Calculated properties

We ran r²SCAN on BeGeN$_2$(1 2 0) [Pna2$_1$] and found that its ionization energy is 5.49 eV.
We ran r2SCAN+rVV10, for the best-conducting or the mean polarisation on Ge$_2$TeCl$_3$ [P3m1] and found that its threshold energy for interband transitions to give ε″ = 1 (most conductive or averaged polarisation) is 0.64 eV.
When In5Ga2 [Ibam] is calculated with r²SCAN, the net magnetic moment μ is 0.00 μB/atom.
When Ca$_2$LaTaO$_6$ [P$\bar{1}$] is calculated with HSE06, the calculated band gap is 5.67 eV.
When Ba$_4$SrFeOs$_2$O$_{12}$ [C2/m] is calculated with r2SCAN+U, the B$_0$ is 90 GPa.
When LiIn$_2$N$_2$ [R$\bar{3}$m] is calculated with r2SCAN+rVV10, the largest site-resolved magnetic moment is 0.24 μB, the magnetic polarization J is 0.00 T and the magnetic energy difference ΔE = E$_{other}$ − E$_{FM}$ (lowest-energy other order) is -13.2 meV per magnetic atom.
We ran r²SCAN on CsBi$_3$Ge$_2$As$_6$O$_{24}$ [P$\bar{3}$] and found that its net magnetic moment μ is 0.00 μB/atom.
We ran r²SCAN on Pd$_2$AgCd(2 1 3) [I4/mmm] and found that its specific surface energy is 1.33 J m⁻².
When CaDy14SnS24 [R3] is calculated with r²SCAN, the volume is 25.1 Å³/atom.
We ran r²SCAN on Pd$_7$Zn$_8$ [Immm] (spin-orbit: if heavy) and found that its line resistivity at 8 nm linewidth and 300 K (square cross-section, r2SCAN with any spin-orbit coupling correction) is 13.4 μΩ cm.
When Ba4Zn4Sn18Ge [I-43m] (temperature: 600, bands: hse06, carriers: holes, doping: 19) is calculated with AMSET without the carriers' screening of phonons (r2SCAN's bands fitted to HSE06's, with spin-orbit coupling), the fraction of hole scattering due to polar phonons in the pure crystal at 600 K is 78 %, the inverse hole lifetime due to polar phonons in the impurity-free crystal at 600 K is 67.6 per ps, the hole conductivity σ$_p$ from AMSET (10¹⁹ holes/cm³, 600 K) is 51 S/cm and the thermoelectric power from AMSET for 10¹⁹ holes/cm³ at 600 K is 198 μV K⁻¹.
We ran PBE0 on Ca$_2$ScNbSi$_2$O$_{10}$ [P$\bar{1}$] (remark: without LO-TO splitting) and found that its maximum zone-center phonon frequency (no LO-TO splitting) is 996 cm^-1.
We ran r²SCAN on NaScTi2O6 [C2/c] and found that its shear modulus G is 34 GPa and its elastic modulus is 91 GPa.
We ran r²SCAN on Li$_2$CuAl [F$\bar{4}$3m] and found that its net magnetic moment μ is 0.00 μB/atom.
We ran phonons alone in r2SCAN, at 300 K on Nb$_2$N [Pbcn] (spin-orbit: if heavy) and found that its ρ$_{ph}$(300 K) from r2SCAN with any SOC correction is 35.60 μΩ cm and its r2SCAN electron mean free path at 300 K, including any spin-orbit correction is 4.1 nm.
We ran HSE06 on Tl$_5$AlO$_4$ [P2$_1$/c] and found that its calculated E$_g$ (direct) is 2.50 eV.
When rhombohedral LaCoO$_3$(11$\bar{2}$0) (NSP calculation) is calculated with r²SCAN, the specific surface energy is 1.47 J m⁻².
When CaAl2Si2-type BaCd$_2$As$_2$ is calculated with r2SCAN+rVV10, the volume is 27.2 Å³/atom.
We ran r2SCAN with spin-orbit coupling, by independent particles and with the shift to HSE06's gap, at long wavelengths on Bi12TiO20 [I23] (gap: HSE06, wavelength: 589, thickness: 500) and found that its n(0) (IPA, with SOC) is 2.38 and its Δn(ω→0) (IPA+SOC) is 0.000.
We ran r²SCAN on V$_2$Mn$_3$Fe$_4$AlSi$_2$ [P$\bar{3}$m1] and found that its shear modulus G is 166 GPa and its elastic modulus is 408 GPa.
We ran HSE06 on Sr$_2$CeS$_4$ [Pbam] and found that its calculated E$_g$ (direct) is 2.39 eV.
We ran BSE on r2SCAN on CaP$_3$NOF$_{18}$ [P1] and found that its linear dichroism at the O 1s absorption edge is 15.63 Mb and its redshift of the first oxygen K-edge peak from the conduction band onset by the Bethe-Salpeter equation is 8.4 eV.
We ran Meep, on r2SCAN with the gap of G0W0 from r2SCAN on Rh$_3$Ir$_5$Sb$_8$Se$_6$S$_2$ [R3] (gap: G0W0, wavelength: 365, period: 100, width: 30, height: 150) and found that its extinction ratio of the wire grid at 365 nm is 57.9 dB and its WGP transmittance at 365 nm is 59 %.
We ran r2SCAN+rVV10 on ZnO$_2$ [Pa$\bar{3}$] and found that its crystallographic density D$_x$ is 5.65 g/cc, its E$_{hull}$ (compound itself excluded from the hull) is 185 meV/atom and its E$_{coh}$ is 3.41 eV/atom. Experimentally, ZnO2 (Pa-3) has a density of 5.5 g/cm³.
When SO$_2$Cl$_2$(2 1 0) [Fdd2] is calculated with r2SCAN+rVV10, the specific surface energy is 0.11 J m⁻².
We ran r2SCAN, for the best-conducting or the mean polarisation on Mg2TiWN4 [I-4m2] (remark: above a zero of ε1 at 2.04 eV that is too damped to count) and found that its lowest plasmon energy ħω_p (highest-conductivity or averaged polarization) is 13.88 eV.
We ran HSE06 on HgGe2O5 [Pbam] and found that its volume is 11.0 Å³/atom.
We ran r2SCAN+rVV10 on the (112) surface of Sc2MgAl5 [P4/mmm] and found that its electron work function is 4.20 eV.
We ran r²SCAN on Ca$_3$NdO$_4$ [R$\bar{3}$m] and found that its ΔE$_f$ is -3.13 eV/atom.
When MgCd2ZnSb4 [P21] (temperature: 600, carriers: electrons, doping: 19) is calculated with r2SCAN's bands with HSE06's correction to the gap (with spin-orbit coupling), the calculated E$_g$ (with SOC) is 0.64 eV.
We ran HSE06 on FeAlBP$_3$O$_{12}$ [P6$_3$] (temperature: 300) (remark: without scattering by spins) and found that its Tr(κ$_L$)/3 of the isotope-pure crystal at 300 K from the phonon Boltzmann equation with HSE06 is 5.21 W m⁻¹ K⁻¹.
We ran r2SCAN+U on RhVO4 [Cmcm] and found that its ΔE$_f$ is -1.78 eV/atom.